At the HSE06 on r2SCAN geometries level, substitutional N on the Si site at the Si-core 30° Shockley partial in cubic SiC (#216) (Burgers vector 1/6⟨112⟩, line along ⟨110⟩, glide plane (111), core structure: glide set, with its core atoms paired along the line, one defect per 12.3 Å of line) (remark: the same calculation in r2SCAN missed its lab check in Si) shows an E_b to the dislocation (E_b > 0 attractive), E_F − E_VBM = 0.77 eV of 2.89 eV and an E_b to the dislocation (E_b > 0 attractive), E_F − E_VBM = 2.23 eV of 3.52 eV.